In$_3$Ga$_3$As$_5$Sb (space group Cm)
functional: GGA-PBE
lattice constant a: 14.14 Å
lattice constant b: 4.258 Å
lattice constant c: 12.17 Å

Sn$_2$Ge$_2$TeSe$_3$ (space group Cm)
functional: HSE
theoretical band gap: 0.29 eV